First-principles data

At the DFT (PBEsol) level, orthorhombic Fe$_{3}$PtPd$_{2}$ (#47) shows a D(E) averaged from about 0.2 eV below to about 0.2 eV above E$_{F}$ of 0.625 states/eV per atom, a spin polarisation in the vicinity of the Fermi level of -46.30 %, a Hill shear modulus of 95.85 GPa, a polycrystalline Young's modulus (Hill) of 248.8 GPa, a largest atomic spin magnetic moment of 2.981 Bohr magnetons and a Poisson's ratio (Voigt–Reuss–Hill average) of 0.298.

At the DFT (PBEsol) level, the neutral $\mathrm{v_{Au}}$ defect in orthorhombic K$_{2}$AuAgO$_{4}$ (#38) (32-atom supercell) shows a M$_{tot}$ per cell of 2.988 Bohr magnetons and a largest atomic spin magnetic moment of 0.374 Bohr magnetons.

According to r2SCAN+SOC, tetragonal BaCaLa(100) surface (#129) (3.9 Å slab) (remark: doubtful: a label or description may not fit the structure that was computed) has a surface formation energy of 0.5 J/m^2.

According to PET-MAD-S 1.6 (machine-learned potential), Ga2Al10As3P5Sb4 (Cm) has a cell volume per atom of 24 A^3/atom.

At the DFT (PBEsol) level, monoclinic BaPt$_{2}$P$_{3}$ (#14) shows a cell volume per atom of 22 A^3/atom.

According to r2SCAN+rVV10, monoclinic CoVS$_{3}$(100) surface (#11) (11.6 Å slab) has a vacuum work function of 5.8 eV.

According to optB86b-vdW, HfAuCu4 (F-43m) has a D(E) averaged from about 0.4 eV below to about 0.4 eV above E$_{F}$ of 0.426 states/eV per atom.

At the DFT-LDA level, the $\mathrm{Se_{Cl}}$ defect in tetragonal Ag$_{2}$ZnCl$_{4}$ (#82) (Se doping level: 5%) shows a M$_{tot}$ per cell of 1 Bohr magnetons and a largest atomic spin magnetic moment of 0.511 Bohr magnetons.